First-principles data

formula & space group & method & remark & highest phonon wavenumber at q = 0 (without LO–TO splitting) [1/cm] \\
\hline
Pb2SnTiO6 & Pmm2 & MACE-MPA-0 (machine-learned potential) & without LO-TO splitting & 763 \\